DFT results

Pb2SnCd2Se5 (R3m) was studied in PET-MAD-S 1.6 (machine-learned potential), where its VRH shear modulus G equals 21.84 GPa, its Hill-averaged Young's modulus equals 57.91 GPa, its elastic stiffness c11 equals 81.11 GPa, its elastic stiffness c12 equals 43.12 GPa, its elastic stiffness c13 equals 42.07 GPa and its elastic stiffness c33 equals 81.66 GPa. Within PET-MAD-S 1.6 (machine-learned potential), Pb2SSe (R-3m) ((0001) in-plane biaxial strain of +1.5%) (remark: without LO-TO splitting) is found to have a top zone-centre optical mode of 186 cm⁻¹.